First-principles data

[ωB97M-V//ωB97X-D3(BJ)] the gas-phase dissociative electron attachment e⁻ + Al(SiMe3)Cl2 → AlCl2 + SiMe3⁻ (remark: not checked against measurements): minimum energy thermochemically required for the reaction at 0 K = 2.25 eV
[optB88-vdW//rev-vdW-DF2] dissociation of adsorbed SiHN(CH3)2 into adsorbed N(CH3)2 and SiH on the Si-terminated (112) surface of tetragonal MoSi2 (remark: not checked against measurements; the surface itself rearranges): surface reaction energy ΔE, each adsorbate in its own cell = -0.02 eV
[PBEsol ΔSCF on r²SCAN+rVV10 geometries] hydroxyl-covered wurtzite-type ZnO(0001) bearing 5.6 bridge-bonded OH groups per square nanometer, B atom (in BCl; bonded to Cl, and to 2 O of the surface) of reacted BCl3 (split into BCl (on O) and 2 × Cl (on Zn)), θ = 0.92 nm⁻² (remark: its lab check passed, but had no case like this; the slab has an unscreened polarization field; the slab's own field lowers the top's lines by roughly 0.2 eV against the substrate's; other products may be lower): B 1s XPS binding energy referred to the vacuum level of the surface before adsorption and calibrated to a single measured peak = 195.81 eV
[r2SCAN meta-GGA] Cu substituting for Si at the coincidence interface of Si-terminated CoSi2(111) with Ta-terminated WC-type TaN(0001), one solute atom per 0.86 nm², matched at 7:12 surface cells, rotated by 10.9°, TaN strained by -2.2% and -2.2% (remark: not checked against measurements; an idealized interface, with no sites tried inside the TaN; the conductor would break within itself first): substitutional-solute segregation energy to the CoSi2 fracture surface from bulk CoSi2 (negative for favorable segregation) = -0.28 eV
[RPBE] AlN in P63mc, wurtzite structure, in shear on (11-22) along [-1-123], other stresses relaxed: shear force per unit deformed area at 1.4% shear strain = 1.78 GPa, shear force per unit deformed area at 3.5% shear strain = 4.42 GPa, shear force per unit deformed area at 7% shear strain = 8.64 GPa, shear force per unit deformed area at 10.5% shear strain = 12.4 GPa, shear force per unit deformed area at 14% shear strain = 15.5 GPa, shear force per unit deformed area at 17.5% shear strain = 17.9 GPa
[ωB97M-V//ωB97X-D3(BJ)] gaseous HfMe2⁻, anion of: dimethylhafnium: spin multiplicity of the lowest electronic state = 2
[HSE06 on r²SCAN geometries] In-Ga-Zn oxide (amorphous, 3:1:1 metal atomic ratio), Zn atom (bonded to 4 O at 1.88 to 2.10 Å), defect-free, melt-quenched sample 3 (remark: such values missed their lab check; a learned potential made the glass; the sign means little, as η is near 1): QCC C_Q for Zn-67 = -25.4 MHz
[PBE0-D3(BJ)//ωB97X-D3(BJ)] reaction InF2I(g) → InFI(g) + F(g) (remark: not checked against measurements): BDE(0 K) = 4.24 eV
[r²SCAN+rVV10] a free-standing (110) film of 6 cation layers cut from tetragonal (P42/nmc) Hf0.5Zr0.5O2, indexed on a 3.6 × 3.6 × 5.2 Å cell, Hf and Zr in alternate planes, bare (remark: not checked against measurements; it may have no barrier to the lower form; only metastable; the k-mesh can miss a band edge): Eea relative to the bulk conduction-band edge (mean of both sides) = 3.35 eV
[scalar-relativistic r²SCAN] isolated neutral H–H diatomic system, different orbitals for different spins, lowest state found: difference between the numbers of majority- and minority-spin electrons at 0.25 Å = 0.00, difference between the numbers of majority- and minority-spin electrons at 0.3 Å = 0.00, difference between the numbers of majority- and minority-spin electrons at 0.35 Å = 0.00, difference between the numbers of majority- and minority-spin electrons at 0.4 Å = 0.00, difference between the numbers of majority- and minority-spin electrons at 0.45 Å = 0.00, difference between the numbers of majority- and minority-spin electrons at 0.5 Å = 0.00
[r2SCAN meta-GGA] niobium arsenide in I41md, tetragonal, substrate-free layer, 0.59 nm thick, parallel to the (001) plane, Nb-terminated upper face, dissimilar lower face, 4 atomic layers, 300 K, current flow along the in-plane <100> axis of lower conductance (remark: not checked against measurements; magnetic here, unlike the bulk, perhaps spuriously): G_ball/W = 2.31 G₀/nm, Sharvin conductance per unit area = 0.303 ×10¹⁵ S/m², bulk-normalized ballistic conductance per area = 6.01, electrical conductivity normalized to the bulk value for the same constant relaxation time = 3.91, ratio of majority-spin to total ballistic conductance = 51 %
[scalar-relativistic r²SCAN] two-atom system of uncharged Mg and Cd in free space, lowest-energy state found, ratio of the interatomic potential to the unscreened nuclear repulsion (remark: not checked against measurements): screening function of the repulsive pair potential at 3 Å = -1.61e-05